Computed values

tetragonal ordered BaZr₀.₅Ti₀.₅O₃ (P4/mmm) (under uniaxial strain of -0.8% in the [001] direction) was studied in PET-OMAD-S (machine-learned potential), where its total energy per atom referenced to zero strain equals 0.730 meV/atom and its axial stress under uniaxial loading (tensile positive) equals -2.161 GPa.
monoclinic HfTi₂C₃ (C2/m) (under uniaxial strain of +2% in the [100] direction) was studied in PET-MAD-S 1.6 (machine-learned potential), where its total energy per atom referenced to zero strain equals 5.386 meV/atom and its axial stress under uniaxial loading (tensile positive) equals 7.926 GPa.
Within PET-MAD-S 1.6 (machine-learned potential), orthorhombic Ti₅Nb (Pmmm) (ε_biax = -2.4% in the (010) plane) (remark: doubtful: it relaxed to a cell whose proportions differ from the given one's by over 8%) is found to have a total energy per atom referenced to zero strain of 5.994 meV/atom and a ⟨σ_∥⟩ (tension positive) of -1.172 GPa.
orthorhombic Ni₃B (Pnma) (under uniaxial strain of -1.2% in the [010] direction) was studied in PET-OMat-S (machine-learned potential), where its total energy per atom referenced to zero strain equals 0.831 meV/atom and its axial stress under uniaxial loading (tensile positive) equals -2.397 GPa.
monoclinic ordered Hf₀.₅Zr₀.₅Cl₄ (P2) (ε_biax = -1.5% in the (001) plane) was studied in PET-OMAD-S+D3(BJ) (machine-learned potential), where its total energy per atom referenced to zero strain equals 1.476 meV/atom and its ⟨σ_∥⟩ (tension positive) equals -0.653 GPa.
Within SCAN, tetragonal ordered HfSiSe₀.₅S₀.₅ (P4mm) (under uniaxial strain of +1.5% in the [001] direction) is found to have a total energy per atom referenced to zero strain of 0.621 meV/atom and an axial stress under uniaxial loading (tensile positive) of 0.804 GPa.
Within PET-MAD-S 1.6 (machine-learned potential), tetragonal ordered Hf₀.₂₅Zr₀.₇₅N (P4/mmm) (ε_biax = +2.4% in the (001) plane) is found to have a total energy per atom referenced to zero strain of 21.24 meV/atom and a ⟨σ_∥⟩ (tension positive) of 11.10 GPa.
half-Heusler TiPtSn (F4̄3m) (+3% (001) biaxial strain, out-of-plane dimension fixed) was studied in r²SCAN, where its total energy per atom referenced to zero strain equals 32.12 meV/atom and its ⟨σ_∥⟩ (tension positive) equals 8.601 GPa.
Within GGA-PBEsol, monoclinic K₂La₂SiC₃O₁₂ (Pm) (ε_biax = +2.25% in the (001) plane) is found to have a total energy per atom referenced to zero strain of 1.533 meV/atom and a ⟨σ_∥⟩ (tension positive) of 0.719 GPa.
HfSSe (P2/m) (+1% uniaxial strain along [001], other dimensions held) was studied in PBE+D3(BJ), where its total energy per atom referenced to zero strain equals 0.858 meV/atom and its axial stress under uniaxial loading (tensile positive) equals 1.289 GPa.
β-Si₃N₄ (ε_biax = +1% in the (0001) plane) was studied in PET-OMat-S (machine-learned potential), where its total energy per atom referenced to zero strain equals 3.472 meV/atom and its ⟨σ_∥⟩ (tension positive) equals 5.179 GPa.
orthorhombic Ti₂HfCN₂ (Imm2) (under uniaxial strain of -1% in the [100] direction) was studied in PET-OMAD-S (machine-learned potential), where its total energy per atom referenced to zero strain equals 1.322 meV/atom and its axial stress under uniaxial loading (tensile positive) equals -4.119 GPa.
calcite-type SrCO₃ (under uniaxial strain of +3% in the [11̄00] direction, other dimensions fixed) was studied in r²SCAN, where its total energy per atom referenced to zero strain equals 4.172 meV/atom and its axial stress under uniaxial loading (tensile positive) equals 3.436 GPa.
Within GGA-PBEsol, rhombohedral Na₂TiMoO₆ (R3) (+3% (0001) biaxial strain, out-of-plane dimension fixed) is found to have a total energy per atom referenced to zero strain of 15.48 meV/atom and a ⟨σ_∥⟩ (tension positive) of 7.043 GPa.
Within PET-MAD-S 1.6 (machine-learned potential), hexagonal In₂GaAs₃ (P6₃mc) (ε_biax = -1% in the (0001) plane) is found to have a total energy per atom referenced to zero strain of 2.007 meV/atom and a ⟨σ_∥⟩ (tension positive) of -1.252 GPa.
Within PBE+D3, rhombohedral Bi₂Te₃ (R3̄m) (+2.4% (0001) biaxial strain, out-of-plane dimension fixed) is found to have a total energy per atom referenced to zero strain of 10.45 meV/atom and a ⟨σ_∥⟩ (tension positive) of 1.930 GPa.
trigonal ordered Sn₀.₂₅Si₀.₇₅ (P3m1) (under uniaxial strain of +3.6% in the [11̄00] direction, other dimensions fixed) was studied in r²SCAN, where its total energy per atom referenced to zero strain equals 13.64 meV/atom and its axial stress under uniaxial loading (tensile positive) equals 4.987 GPa.
Within MACE-MPA-0 (machine-learned potential), hexagonal TaCo₆Ge₆ (P6/mmm) (under uniaxial strain of -2% in the [11̄00] direction) is found to have a total energy per atom referenced to zero strain of 3.779 meV/atom and an axial stress under uniaxial loading (tensile positive) of -4.699 GPa.
A sheet of GaTe (+1.5% biaxial strain in its plane) was studied in LDA, where its total energy per atom referenced to zero strain equals 3.709 meV/atom and its mean in-plane 2D stress (positive = tensile) equals 1.157 N/m.
Within GGA-PBEsol, trigonal MgCdNF (P3m1) (ε_biax = +1.5% in the (0001) plane) is found to have a total energy per atom referenced to zero strain of 2.171 meV/atom and a ⟨σ_∥⟩ (tension positive) of 1.627 GPa.
Within r²SCAN, orthorhombic TlIn₃SbBi₃ (Amm2) (ε_biax = -1.5% in the (001) plane) is found to have a total energy per atom referenced to zero strain of 2.281 meV/atom and a ⟨σ_∥⟩ (tension positive) of -0.688 GPa.
tetragonal Sr₂RuNbO₆ (I4/m) (ε_biax = -3% in the (001) plane) was studied in SevenNet-l3i5 (machine-learned potential), where its total energy per atom referenced to zero strain equals 19.21 meV/atom and its ⟨σ_∥⟩ (tension positive) equals -7.870 GPa.
Al2O3 (R-3) (+4.5% shear strain between [1-100] and [0001]) was studied in GGA-PBEsol, where its total energy per atom referenced to zero strain equals 5.460 meV/atom and its shearing stress equals 4.249 GPa.
CaCdF4 (P4/mmm) (+1.6% biaxial strain in the (100) plane, other dimensions held) was studied in PET-OMAD-S+D3(BJ) (machine-learned potential), where its total energy per atom referenced to zero strain equals 4.519 meV/atom and its ⟨σ_∥⟩ (tension positive) equals 3.355 GPa.
Within PET-OMAD-S (machine-learned potential), trigonal PtAuNi₂Si₂ (P3m1) (ε_biax = -0.5% in the (0001) plane) is found to have a total energy per atom referenced to zero strain of 0.508 meV/atom and a ⟨σ_∥⟩ (tension positive) of -1.200 GPa.
Within EAM (force field), monoclinic TaW₆ (C2/m) (ε_biax = -2.4% in the (001) plane) is found to have a total energy per atom referenced to zero strain of 30.33 meV/atom and a ⟨σ_∥⟩ (tension positive) of -12.74 GPa.
2H-GaSb (ε_biax = -1% in the (101̄0) plane) was studied in GGA-PBEsol, where its total energy per atom referenced to zero strain equals 2.009 meV/atom and its ⟨σ_∥⟩ (tension positive) equals -1.070 GPa.
cubic ordered Ba₀.₅Sr₀.₅Hf₀.₅Ti₀.₅O₃ (F4̄3m) (ε_biax = +3.6% in the (110) plane) was studied in PET-OMat-S (machine-learned potential), where its total energy per atom referenced to zero strain equals 26.42 meV/atom and its ⟨σ_∥⟩ (tension positive) equals 7.584 GPa.
Within PET-MAD-S 1.6 (machine-learned potential), monoclinic ordered Ge₀.₇₅Si₀.₂₅ (C2/m) (ε_biax = -1% in the (001) plane) is found to have a total energy per atom referenced to zero strain of 1.804 meV/atom and a ⟨σ_∥⟩ (tension positive) of -1.377 GPa.
trigonal KAgBr₂ (P3̄m1) (ε_biax = +1.5% in the (0001) plane) was studied in PBE+D3(BJ), where its total energy per atom referenced to zero strain equals 1.639 meV/atom and its ⟨σ_∥⟩ (tension positive) equals 0.605 GPa.
Within GGA-PBE, rhombohedral RuIr₃O₈ (R3̄) (-2.4% (0001) biaxial strain, out-of-plane dimension fixed) is found to have a total energy per atom referenced to zero strain of 26.86 meV/atom and a ⟨σ_∥⟩ (tension positive) of -18.81 GPa.
trigonal InGa₃N₃As (P3m1) (under uniaxial strain of +1.2% in the [0001] direction) was studied in PET-OMAD-S (machine-learned potential), where its total energy per atom referenced to zero strain equals 1.379 meV/atom and its axial stress under uniaxial loading (tensile positive) equals 2.379 GPa.